Computed values

single Cu adatom on Co(0001) with 0.25 ML Pt substituted into the top layer by RPBE (remark: the added element's arrangement is assumed) → distance to the nearest Co atom (at the easiest hop's saddle) 2.37 Å, height above the clean surface's outermost atom (at the easiest hop's saddle) 1.93 Å, Bader charge (at the easiest hop's saddle) 0.15 e, magnitude of its Hirshfeld spin moment (at the easiest hop's saddle) 0.06 μB